DFT (PBEsol) predicts that K3WO4F [P-43m] has a ΔEf of -2.3 eV/atom.
rev-vdW-DF2 gives PbMgSe2 [Pmmn] a compression modulus of 24 GPa.